Simulation summary

LAK ΔSCF on r²SCAN geometries run on amorphous In-Ga mixed oxide with a molar In-to-Ga ratio of 2:1, O atom (neighbours Ga at 1.85 Å (which has 4 O), In at 2.19 Å (5 O), In at 2.20 Å (6 O), In at 2.39 Å (6 O); 2.52 Å from the defect) at an O vacancy (charge +2; the missing O was bonded to 3 In; nearest metals In at 1.8 Å, In at 2.1 Å, In at 2.5 Å, In at 3.3 Å and Ga at 3.3 Å) (remark: not checked against measurements; a learned potential made the glass; includes a lasting rearrangement of the glass; without the cell's charged background, about 0.2 eV higher per unit of positive charge) finished: oxygen 1s core-level binding energy minus its mean value in the film without defects = 0.64 eV